{"formula": "γ-Cu3Sn", "xc": "r2SCAN meta-GGA", "net magnetic moment [μB per atom]": 0.00}